Computed values

formula & case & method & remark & energy of the uncleaved crystal above the bulk monoclinic phase (space group P21/c) [meV per cation] \\
\hline
freestanding (111)-oriented cubic Fm-3m ZrO2 thin film with a thickness of 5 cation layers & H2O adsorbed on both faces, 2 per 45 Å² on each & LDA on r2SCAN+rVV10 geometries & not checked against measurements & 94.9 \\
substrate-free HfO2 film 5 cation layers thick, cut parallel to the (111) plane of the non-polar Pbcn crystal & indices referred to a 4.9 × 5.7 × 5.2 Å cell, in-plane lattice parameters optimized, as-cut areas used, clean surfaces & one-shot HSE06 on r2SCAN+rVV10 orbitals and geometries & not checked against measurements & 65.4 \\
vacuum-separated Hf0.5Zr0.5O2 (111) slab containing 5 cation planes and constructed from the non-centrosymmetric orthorhombic structure (space group Pca2_1) & [001] polar axis, Hf and Zr on alternating atomic planes, H2O adsorbed on both surfaces at 5 per 45 Å² each & LDA on r2SCAN+rVV10 geometries & not checked against measurements & 43.3 \\